{"formula": "O in 3 µm of silicon, doped to 3e14 cm⁻³", "xc": "drift-diffusion with capture rates from HSE06-corrected PBE levels and PBE couplings", "decimal logarithm of the dark-current density Jd [A/cm²]": -18.5}
{"formula": "2.7 micron thick silicon with a doping level of 2E14/cm³ and containing Te-Sn centers", "xc": "drift-diffusion with capture rates from HSE06-corrected PBE levels and PBE couplings", "decimal logarithm of the dark-current density Jd [A/cm²]": -19.1}
{"formula": "Ca in a 100 nm thick Ga21In15N36 layer doped to 3 × 10¹⁶ cm⁻³", "xc": "drift-diffusion with HSE06 levels and capture coefficients", "decimal logarithm of the dark-current density Jd [A/cm²]": -25.9}